Q: What does GGA-PBEsol give for a platinum substitutional on cobalt (Pt_{Co}) in Ir-Rh-Co-Cu compound IrRhCoCu (space group P3m1) (1 in every 9 substituted)?
A: The lattice constant a is 2.651 angstrom, the cell length c is 8.408 angstrom, the average distance from the impurity site to the 12 nearest atoms is 2.645 angstrom and the relative variation of the volume per atom is 0.992 %.